{"compound": "bond scission of adsorbed CH3CH that gives CH3C* and H* on molybdenum (321)", "method": "harmonic transition-state theory on optB88-vdW//rev-vdW-DF2", "remark": "the same calculation in rev-vdW-DF2 missed its lab check on barriers", "log10 of the forward rate constant in s⁻¹ at 200 °C": 10.2, "log10 of the forward rate constant in s⁻¹ at 300 °C": 10.6, "log10 of the forward rate constant in s⁻¹ at 400 °C": 11.0, "log₁₀(k_−1/s⁻¹), reverse step, per site with θ = 1 for each reacting adsorbate, T = 300 °C": 3.1}
{"compound": "bond scission of adsorbed CH3CCH that gives CH3CC* and H* on ruthenium (0001)", "method": "harmonic transition-state theory on r2SCAN+rVV10//rev-vdW-DF2", "remark": "the same calculation in rev-vdW-DF2 missed its lab check on barriers", "log10 of the forward rate constant in s⁻¹ at 200 °C": 8.0, "log10 of the forward rate constant in s⁻¹ at 300 °C": 8.9, "log10 of the forward rate constant in s⁻¹ at 400 °C": 9.6, "log₁₀(k_−1/s⁻¹), reverse step, per site with θ = 1 for each reacting adsorbate, T = 300 °C": 6.3, "reactive sticking coefficient at 300 °C (log10)": 0.0}
{"compound": "BC* → B* + C* on the Rh(111) surface", "method": "harmonic transition-state theory on optB88-vdW//rev-vdW-DF2", "remark": "the same calculation in rev-vdW-DF2 missed its lab check on barriers", "log10 of the forward rate constant in s⁻¹ at 200 °C": 4.1, "log10 of the forward rate constant in s⁻¹ at 300 °C": 5.7, "log10 of the forward rate constant in s⁻¹ at 400 °C": 6.8, "log₁₀(k_−1/s⁻¹), reverse step, per site with θ = 1 for each reacting adsorbate, T = 300 °C": 3.3}
{"compound": "the reaction CH3N(C)CH2CH2NCH* → CH3N(C)CH2CH2N* + CH* on Al/Ni-terminated NiAl(110)", "method": "harmonic transition-state theory on rev-vdW-DF2", "remark": "this method missed its lab check on barriers", "log10 of the forward rate constant in s⁻¹ at 200 °C": 3.1, "log10 of the forward rate constant in s⁻¹ at 300 °C": 4.9, "log10 of the forward rate constant in s⁻¹ at 400 °C": 6.1, "log₁₀(k_−1/s⁻¹), reverse step, per site with θ = 1 for each reacting adsorbate, T = 300 °C": 2.2}
{"compound": "dissociative splitting of O2(ads) to 2 O(ads) over Si-terminated Mo5Si3 (110)", "method": "harmonic transition-state theory on rev-vdW-DF2", "remark": "this method missed its lab check on barriers; it probably has a faster way to split", "log10 of the forward rate constant in s⁻¹ at 200 °C": 12.9, "log10 of the forward rate constant in s⁻¹ at 300 °C": 13.0, "log10 of the forward rate constant in s⁻¹ at 400 °C": 13.1, "log₁₀(k_−1/s⁻¹), reverse step, per site with θ = 1 for each reacting adsorbate, T = 300 °C": -25.1, "reactive sticking coefficient at 300 °C (log10)": 0.0}
{"compound": "reaction Si(CH3)2(OC(CF3)(CHC(CF3)(O)))* → hfac* + Si(CH3)2* on Ir(111)", "system": "hfac: hexafluoroacetylacetonate", "method": "harmonic transition-state theory on RPBE//rev-vdW-DF2", "log10 of the forward rate constant in s⁻¹ at 200 °C": 9.6, "log10 of the forward rate constant in s⁻¹ at 300 °C": 10.3, "log10 of the forward rate constant in s⁻¹ at 400 °C": 10.9, "log₁₀(k_−1/s⁻¹), reverse step, per site with θ = 1 for each reacting adsorbate, T = 300 °C": 11.0}
{"compound": "the reaction SiClI2* → SiI2* + Cl* on Si-terminated tetragonal MoSi2(112)", "method": "harmonic transition-state theory on RPBE//rev-vdW-DF2", "remark": "the saddle is mainly another motion than the bond's breaking", "log10 of the forward rate constant in s⁻¹ at 200 °C": 9.6, "log10 of the forward rate constant in s⁻¹ at 300 °C": 10.1, "log10 of the forward rate constant in s⁻¹ at 400 °C": 10.4}
{"compound": "reaction Al(CH3)2* + CuI* → Al(CH3)2I* + Cu* on Cu(111)", "method": "harmonic transition-state theory on RPBE//rev-vdW-DF2", "remark": "the saddle is only one stage's, and another may be higher; DFT didn't follow the whole path", "log10 k_fwd (s⁻¹ per site, unit coverages) at 200 °C": 9.4, "log10 k_fwd (s⁻¹ per site, unit coverages) at 300 °C": 9.7, "log10 k_fwd (s⁻¹ per site, unit coverages) at 400 °C": 9.9, "log₁₀(k_−1/s⁻¹), reverse step, per site with θ = 1 for each reacting adsorbate, T = 300 °C": 10.8}
{"compound": "decomposition of surface-bound SiF2N(CH3)2 to surface-bound N(CH3)2 and SiF2 on silicon-terminated C54-TiSi2(111)", "method": "harmonic transition-state theory on optB88-vdW//rev-vdW-DF2", "remark": "the same calculation in rev-vdW-DF2 missed its lab check on barriers", "log10 of the forward rate constant in s⁻¹ at 200 °C": 5.6, "log10 of the forward rate constant in s⁻¹ at 300 °C": 7.1, "log10 of the forward rate constant in s⁻¹ at 400 °C": 8.1, "log₁₀(k_−1/s⁻¹), reverse step, per site with θ = 1 for each reacting adsorbate, T = 300 °C": 11.4}
{"compound": "CH2NC(CH2)N(a) → CH2CN(a) + CH2N(a) at the Si-terminated NiSi2(111) surface", "method": "harmonic transition-state theory on r2SCAN+rVV10//rev-vdW-DF2", "remark": "the same calculation in rev-vdW-DF2 missed its lab check on barriers", "log10 of the forward rate constant in s⁻¹ at 200 °C": 6.2, "log10 of the forward rate constant in s⁻¹ at 300 °C": 7.7, "log10 of the forward rate constant in s⁻¹ at 400 °C": 8.7, "log₁₀(k_−1/s⁻¹), reverse step, per site with θ = 1 for each reacting adsorbate, T = 300 °C": 9.1}
{"compound": "HF(a) → F(a) + H(a) dissociation step on the Al/Ir-terminated IrAl(110) facet", "method": "harmonic transition-state theory on rev-vdW-DF2", "remark": "this method missed its lab check on barriers", "log10 of the forward rate constant in s⁻¹ at 200 °C": 12.6, "log10 of the forward rate constant in s⁻¹ at 300 °C": 12.6, "log10 of the forward rate constant in s⁻¹ at 400 °C": 12.5, "log₁₀(k_−1/s⁻¹), reverse step, per site with θ = 1 for each reacting adsorbate, T = 300 °C": 3.4, "reactive sticking coefficient at 300 °C (log10)": -0.2}
{"compound": "elementary step SiI2N(C(CH3)(NCH3))(CH3)* → SiI2* + Me-amd* on CsCl-structured RuSi(110) with mixed Ru/Si termination", "system": "Me-amd: N,N'-dimethylacetamidinate", "method": "harmonic transition-state theory on optB88-vdW//rev-vdW-DF2", "remark": "the same calculation in rev-vdW-DF2 missed its lab check on barriers; further bonds break past the saddle", "log10 of the forward rate constant in s⁻¹ at 200 °C": 7.2, "log10 of the forward rate constant in s⁻¹ at 300 °C": 8.1, "log10 of the forward rate constant in s⁻¹ at 400 °C": 8.7, "log₁₀(k_−1/s⁻¹), reverse step, per site with θ = 1 for each reacting adsorbate, T = 300 °C": 11.6}
{"compound": "elementary step W(OH)Cl4* + * → WCl4* + OH* on W(110)", "method": "harmonic transition-state theory on rev-vdW-DF2", "remark": "this method missed its lab check on barriers", "log10 of the forward rate constant in s⁻¹ at 200 °C": 11.6, "log10 of the forward rate constant in s⁻¹ at 300 °C": 11.8, "log10 of the forward rate constant in s⁻¹ at 400 °C": 12.0, "log₁₀(k_−1/s⁻¹), reverse step, per site with θ = 1 for each reacting adsorbate, T = 300 °C": 6.7}
{"compound": "CH2CCH(ads) → CH2CC(ads) + H(ads) on ε-TaN(10-11) (N termination)", "method": "harmonic transition-state theory on RPBE//rev-vdW-DF2", "log10 of the forward rate constant in s⁻¹ at 200 °C": 3.3, "log10 of the forward rate constant in s⁻¹ at 300 °C": 5.1, "log10 of the forward rate constant in s⁻¹ at 400 °C": 6.3, "log₁₀(k_−1/s⁻¹), reverse step, per site with θ = 1 for each reacting adsorbate, T = 300 °C": 4.2}
{"compound": "the reaction MoNI* → MoI* + N* on Mo/N-terminated β-Mo2N(001)", "method": "harmonic transition-state theory on r2SCAN+rVV10//rev-vdW-DF2", "remark": "the same calculation in rev-vdW-DF2 missed its lab check on barriers; the barrier may be far too high, as the path may not begin at the reactant's lowest pose", "log10 of the forward rate constant in s⁻¹ at 200 °C": -1.1, "log10 of the forward rate constant in s⁻¹ at 300 °C": 1.4, "log10 of the forward rate constant in s⁻¹ at 400 °C": 3.1, "log₁₀(k_−1/s⁻¹), reverse step, per site with θ = 1 for each reacting adsorbate, T = 300 °C": 6.4}
{"compound": "CH2C(O)CHCC(a) → CCCHCO(a) + CH2(a) at the Si-terminated CoSi2(111) surface", "method": "harmonic transition-state theory on r2SCAN+rVV10//rev-vdW-DF2", "remark": "the same calculation in rev-vdW-DF2 missed its lab check on barriers", "log10 of the forward rate constant in s⁻¹ at 200 °C": -0.3, "log10 of the forward rate constant in s⁻¹ at 300 °C": 2.1, "log10 of the forward rate constant in s⁻¹ at 400 °C": 3.8, "log₁₀(k_−1/s⁻¹), reverse step, per site with θ = 1 for each reacting adsorbate, T = 300 °C": 7.7}
{"compound": "reaction CO* → C* + O* on Al-terminated θ-CuAl2(001) precovered with 10.9 O per nm²", "system": "1.46 nm² cell", "method": "harmonic transition-state theory on RPBE//rev-vdW-DF2", "remark": "the surface itself rearranges; the layer rearranges into a higher form than its reference, and a lower one may exist; an adsorbed state may be short-lived; the layer has a lower arrangement that the search missed; the saddle has no imaginary mode on a rigid slab; may include a further rebuilding of the surface; the saddle is mainly another motion than the bond's breaking", "log10 of the forward rate constant in s⁻¹ at 200 °C": 6.2, "log10 of the forward rate constant in s⁻¹ at 300 °C": 7.3, "log10 of the forward rate constant in s⁻¹ at 400 °C": 8.1}
{"compound": "reaction RuO2* → RuO* + O* on Al-terminated RuAl(100) precovered with 20.5 O per nm²", "system": "1.07 nm² cell", "method": "harmonic transition-state theory on RPBE//rev-vdW-DF2", "remark": "the surface itself rearranges; the layer rearranges into a higher form than its reference, and a lower one may exist; an adsorbed state may be short-lived; the layer has a lower arrangement that the search missed; may include a further rebuilding of the surface; no saddle, and the path may rise further", "log10 of the forward rate constant in s⁻¹ at 200 °C": -9.9, "log10 of the forward rate constant in s⁻¹ at 300 °C": -6.0, "log10 of the forward rate constant in s⁻¹ at 400 °C": -3.2, "log₁₀(k_−1/s⁻¹), reverse step, per site with θ = 1 for each reacting adsorbate, T = 300 °C": -36.7}
{"compound": "AlH(CH3)2Br* + TiBr3* -> Ti(CH3)Br3* + AlH(CH3)Br* on γ-TiAl(110) with Al termination", "method": "harmonic transition-state theory on RPBE//rev-vdW-DF2", "remark": "a bond is so stretched that an adsorbate may be little more than its pieces; may include the slab's own magnetism; the path may rise further; the barrier may be far too high, as the path may not begin at the reactant's lowest pose; only an estimate, as no saddle converged", "log10 k_fwd (s⁻¹ per site, unit coverages) at 200 °C": 3.7, "log10 k_fwd (s⁻¹ per site, unit coverages) at 300 °C": 5.1, "log10 k_fwd (s⁻¹ per site, unit coverages) at 400 °C": 6.0}
{"compound": "the reaction SiH2CH2CHCH2* → SiHCH2CHCH2* + H* on Ni/Si-terminated NiSi(111)", "method": "harmonic transition-state theory on rev-vdW-DF2", "remark": "this method missed its lab check on barriers; the barrier may be too low, as DFT didn't follow the whole path", "log10 of the forward rate constant in s⁻¹ at 200 °C": 8.9, "log10 of the forward rate constant in s⁻¹ at 300 °C": 9.6, "log10 of the forward rate constant in s⁻¹ at 400 °C": 10.1}
{"compound": "decomposition of adsorbed Al(CH3CH(CH2)CH3)Br to surface-bound Al(CH3CH(CH2)CH3) and an adsorbed bromine atom on the Al/Sc-terminated (111) surface of Al3Sc", "method": "harmonic transition-state theory on optB88-vdW//rev-vdW-DF2", "remark": "the same calculation in rev-vdW-DF2 missed its lab check on barriers", "log10 of the forward rate constant in s⁻¹ at 200 °C": 11.5, "log10 of the forward rate constant in s⁻¹ at 300 °C": 11.7, "log10 of the forward rate constant in s⁻¹ at 400 °C": 11.8, "log₁₀(k_−1/s⁻¹), reverse step, per site with θ = 1 for each reacting adsorbate, T = 300 °C": 11.4}